Computed values

compound  symmetry  theory  result
HfTi2NbN4  Pmm2, #25  DFT-PBEsol  density of states within about 0.2 eV of the Fermi level 0.425 states/eV per atom; shear modulus (Hill average) 163.6 GPa; Young's modulus (Hill average) 415.2 GPa; Poisson's ratio (Hill average) 0.269; longitudinal speed of sound in a polycrystal 7.738 km/s; transverse speed of sound in a polycrystal 4.352 km/s
CsRbZn2As2  P-3m1  DFT-PBEsol  volume 28.8 Å³/atom